We ran ωB97M-V/C-PCM//B3LYP-D4 on the aqueous cleavage of the Si-Si bond of SiH-Si at a corner of a ten-atom cage cut from silicon and capped with H, as on a (111) face (a cluster model of silicon) by F⁻ with NH4⁺ (1 M pre-complexed etchant, +3 explicit H2O, direct reaction, no adduct formed) (remark: this method missed its lab check; the change with temperature is unreliable; rough, as its top isn't a saddle; B3LYP-D4 and ωB97M-V disagree, so the saddle may be misplaced) and found that its decadic logarithm of the Eyring–Polanyi rate per bond in s⁻¹ at 80 °C with the pre-formed etchant complex at 1 mol dm⁻³ is -5.2.
When the (C_O + La_Zr) complex in ordered Hf0.5Zr0.5O2 (Pc, No. 7) (polar orthorhombic phase, Hf and Zr in alternate (001) planes, charge +1, at a 4-fold site of O, C1 symmetry, local vibrational mode: the only one) is calculated with PBEsol at r2SCAN's lattice (remark: its lab check passed, but had no case like this; the structure may be metastable in r2SCAN), the harmonic frequency ω is 871 cm⁻¹.
When the reaction SiH3CH3* → SiH2CH3* + H* on Ni/Si-terminated NiSi(010) (axes b < a < c) is calculated with rev-vdW-DF2 (remark: the barrier may be too low, as DFT didn't follow the whole path), the breaking Si-H bond distance at the TS is 2.21 Å, the ν‡ (magnitude of the imaginary frequency, fixed slab) is 435 cm⁻¹, the net atomic Bader charges summed over the adsorbate in the transition state is 0.03 e and the ΔZPE‡ (forward) is -0.06 eV.
When thermal CoSi2 ALD on Si-terminated CoSi2(111) with CoCl2(tmeda) as the cobalt precursor and SiH3CH3 as the subsequent co-reactant (doses: 10 Pa for 2 s then 100 Pa for 10 s, with 5 s purges, tmeda: tetramethylethylenediamine) is calculated with a mean-field microkinetic model on rev-vdW-DF2 (worse than guessing on published processes) (remark: this model missed its lab check; growth from the precursor alone may be false; the precursor already loosens a ligand as it lands; the model has no sink for the precursor's carbon, so any that stays limits growth; some by-products' volatility is assumed; saturation is unsure, as dense layers rebuild the surface; self-limited growth; the amount may depend on the film's assumed reach), the net Co deposition per ALD cycle at 400 °C is 21 atoms/nm² and the net Si deposition per ALD cycle at 400 °C is 41 atoms/nm².
When migration of the fluorine interstitial in RuO2 (P42/mnm, No. 136) (∥ [001] (fastest axis), P_HF = P_H2 = 1 bar, dilute behavior assumed, formation of compound phases excluded) is calculated with r2SCAN + harmonic transition-state theory (remark: not checked against measurements; run without spin, though r2SCAN would give the crystal moments; one saddle of the network is mostly a move of host atoms, with an assumed prefactor; an unconverged hop may be higher; a lower path may have been missed), the base-10 logarithm of the permeability in atoms per meter per second at 100 °C is -45.7, the base-10 logarithm of the permeability in atoms per meter per second at 400 °C is -17.5 and the base-10 logarithm of the permeability in atoms per meter per second at 800 °C is -4.4.
We ran r2SCAN on HSE06 geometries on Rh_i in Si (charge +1, spin 1, about Td symmetry, nucleus: Rh with 10 Si at 2.45 to 2.75 Å, part of the defect and with the most spin) (remark: transition-metal guests' couplings missed their lab check; the orbital term is left out, and may be large) and found that its isotropic ¹⁰³Rh hyperfine coupling a is 29.9 MHz and its anisotropic ¹⁰³Rh hyperfine constant b (A∥ = a + 2b) is 0.00 MHz.
When Te_O in monoclinic ZrO2 (P21/c, No. 14) (charge -1, spin 1/2, on the O site with 3 Zr at a mean 2.09 Å, about C1 symmetry, nucleus: O with 4 Zr at 2.14 to 2.28 Å, 2.25 Å from the atom with the most spin) is calculated with r2SCAN on HSE06 geometries, the ¹⁷O nuclear quadrupole coupling e²Qq/h is -0.82 MHz and the Voronoi spin population of the atom is 0.026 electrons.
We ran rev-vdW-DF2 on the band of the symmetric C-H stretch of CH3 bonded to N (5 modes per cell) at the reacting site after the step Ti(NMe2)4 → Ti(NMe2)3* + NMe2* on clean Ir(111) (slab model with a cell area of 1.0 nm²) (remark: not checked against measurements; the product may have lower forms) and found that its infrared intensity I⊥ (per cell, field perpendicular to the surface plane) is 110 km/mol.
When the (O_As + O_As) complex in GaAs (charge +2, C2v symmetry, local vibrational mode: the 3rd highest of 6, shared by the defect's O and O) is calculated with PBEsol at r2SCAN's lattice, the harmonic wavenumber for a supercell of 64 lattice sites with single-k-point sampling is 396 cm⁻¹.
When a Zn atom (with a share of the trapped electrons; neighbours O at 1.94, 2.10 and 2.14 Å; nearest metal Zn at 2.42 Å; 1.59 Å from the defect) at an O vacancy (charge 0; the missing O was bonded to 1 Ga and 2 Zn; nearest metals Zn at 1.6 Å, Zn at 1.6 Å, Ga at 2.4 Å, Zn at 2.7 Å and Zn at 2.8 Å) in amorphous Ga-Zn-O with Ga:Zn = 1:5 is calculated with LAK on r2SCAN geometries (remark: such values missed their lab check; a learned potential made the glass; the sign means little, as η is near 1), the ⁶⁷Zn C_Q is -22.6 MHz and the EFG asymmetry parameter η is 0.99.
We ran CCSD(T)//ωB97X-D3(BJ) on gaseous LaCl3(NHMe2) (name: trichloro(dimethylamine)lanthanum) (remark: not checked against measurements) and found that its vertical IP is 10.74 eV, its IP_ad (cation is a complex of weakly interacting fragments) is 8.97 eV, its electron affinity (vertical) is 0.13 eV, its adiabatic electron affinity (AEA) is 0.67 eV and its negative-ion vertical detachment energy is 1.25 eV.
When the aqueous cleavage of the In-As bond of In(OH)2(H2O)-AsH2 (a cluster model of InAs) by H2SO4 (3 further explicit waters, etchant at 1 mol/L, its parts already together, a path on which the metal first binds the new group) is calculated with r2SCAN-D4/SMD//B3LYP-D4 (remark: this method missed its lab check; includes the metal's uptake of water; the metal may hold too few waters), the ΔG(TS3, In–As cleavage) vs. separated reactants at 25 °C is -25.9 kJ/mol and the relative free energy of the product complex (PC) at 25 °C, with the sum of the isolated reactants set to zero is -57.1 kJ/mol.
We ran HSE06 on r2SCAN geometries on Zn2SnO4 (P4122):Ge_Sn 12.5%, 1.5×10²¹ cm⁻³ (periodically repeated neutral dopants, lattice constants fixed at the undoped r2SCAN values, no SOC) (remark: not checked against measurements) and found that its root-mean-square matrix element for electron scattering by dopants, multiplied by the cell volume, at wavevector transfer 0.81 Å⁻¹ and 1.69 eV from the band edge is 17 eV Å³.
When the reactant complex of the gas-phase protolysis WBr5 + H2O2 → W(OOH)Br4 + HBr (doublet) is calculated with ωB97X-D3(BJ), the separation of the hydrogen and bromine atoms between which the reaction forms a bond is 2.38 Å and the MBO of the H–Br bond that forms in the reaction is 0.07.
When a loss peak (mostly the umbrella of CH3 bonded to three Mo) in the infrared difference spectrum (after less before, reacting groups only, field normal to the surface, 20 cm-1 line width) of the step Me* → CH2* + H* (earlier: Me is adsorbed alone) on clean Mo(110) (slab model with a cell area of 1.1 nm²) is calculated with r2SCAN+rVV10 (remark: not checked against measurements; the product may have lower forms), the decrease in IR intensity per cell (single-line equivalent, matched by peak height) is 18 km/mol.
We ran r2SCAN on an isolated 0.73 nm thick (001) slab of ZrSi2 (Cmcm, No. 63) (4-monolayer film, J ∥ [1-10], 300 K) (remark: not checked against measurements) and found that its ballistic conductance per unit width G/W is 4.47 G₀/nm, its conductance per unit cross-section in the ballistic limit is 0.473 ×10¹⁵ S/m², its ballistic conductance per unit area normalised by its bulk value is 2.09 and its relative conductivity σ/σ_bulk (constant-τ approximation, same τ for both) is 2.51.
We ran r2SCAN+rVV10 on the band of the rock of CH3 bonded to C (mixed with the skeletal bend at CH bonded to two C and O; the 5th highest in wavenumber of 5 such; 2 modes per cell) at the reacting site after the step O-H* + Hf(OiPr)4 → O-Hf(OiPr)3* + iPrOH on α-cristobalite SiO2(101) with 4.9 single silanols per nm² (1.6 nm² cell) (remark: the product may have lower forms; less sure, as it couples to atoms that were held) and found that its relative weight of the specified vibration in the band is 40 %.
We ran r2SCAN+rVV10 on the reaction MoO2Cl2 → MoO2Cl* + Cl* (dissociative adsorption) on bare cubic TaN(100), distorted (1.54 nm² simulation cell) (remark: not checked against measurements; its electronic state is in doubt; other bonds change too; the ideal slab's distortion is peculiar to this cell) and found that its adsorption energy before reaction (negative if bound) is -6.76 eV and its E_rxn (product vs. separated reactants) is -5.74 eV.
We ran r2SCAN+rVV10 on a short-circuited capacitor of tetragonal P4mm PbZr0.5Ti0.5O3(001) with VN(001) electrodes (17 cation planes thick, ending in (Zr,Ti)O2, ordered alloy, rock-salt VN strained to fit the film, abrupt single-domain model, at the interface that the polarization points toward) (remark: not checked against measurements) and found that its interfacial O–V contact density (O in the film, V in the electrode) is 12.6 per nm², its smallest interatomic separation between film-side O and electrode-side V is 2.18 Å, its average O–V contact length (O in the film, V in the electrode) is 2.18 Å, its interfacial Ti–V contact density (Ti in the film, V in the electrode) is 12.6 per nm², its smallest interatomic separation between film-side Ti and electrode-side V is 2.78 Å and its average Ti–V contact length (Ti in the film, V in the electrode) is 2.78 Å.
When vacancy-mediated cobalt diffusion in Ag (Fm-3m, No. 225) (substitutional on the Ag site, paired with V_Ag) is calculated with PBEsol on r2SCAN geometries (remark: the same calculation in r2SCAN missed its lab check on differences between solutes), the activation energy of diffusion with equilibrium vacancies is 1.84 eV and the activation energy for diffusion with a frozen-in vacancy concentration is 0.84 eV.
When barium and molybdenum co-doped ZrO2, antipolar orthorhombic phase (Pbca), at 6.25% and 6.25% of cation sites, respectively (0 GPa, Zr28Ba2Mo2O64 quasirandom supercell, single configuration) is calculated with r2SCAN+rVV10 (remark: not checked against measurements), the minimum pseudocubic lattice parameter is 5.085 Å, the intermediate pseudocubic lattice constant is 5.133 Å and the maximum pseudocubic lattice parameter is 5.280 Å.
We ran r2SCAN+rVV10 on the reaction O-H* + ZnMe2 → O-ZnMe* + CH4 (first ligand exchange) on (-111) surface of monoclinic HfO2, hydroxylated with 2.3 terminal and 2.3 bridging OH per nm² (computational cell spanning 1.31 nm^2) (remark: includes a rearrangement of the surface; the reference surface relaxed to a lower form) and found that its ZPE contribution to the adsorption energy of the intact reactant is 0.06 eV.
We ran r2SCAN on a Zn atom (neighbours O at 1.92, 1.93, 2.00 and 2.08 Å; nearest metal Zn at 2.96 Å; 2.37 Å from the defect) at interstitial H (charge +1; as a hydroxyl; nearest metals Zn at 2.4 Å, Ga at 2.4 Å, Zn at 2.6 Å, In at 2.7 Å and Ga at 2.8 Å) in amorphous 1:1:4 indium-gallium-zinc oxide (remark: such values missed their lab check; a learned potential made the glass; includes a lasting rearrangement of the glass) and found that its ⁶⁷Zn C_Q is 21.2 MHz and its EFG asymmetry parameter η is 0.67.
When cleavage on the (001) plane of BaTiO3 (P4mm) (tetragonal perovskite structure, with a stepped cut in a cell of 7.94 × 7.94 Å) is calculated with PBEsol on rescaled r2SCAN geometries (remark: not checked against measurements; may be of another magnetic state; in r2SCAN the structure is unstable, or nearly so, even before it's strained; may depend on the slab's thickness), the work of cleavage into two relaxed surfaces with the energetically most favourable structure found at the r2SCAN level is 2.02 J/m2.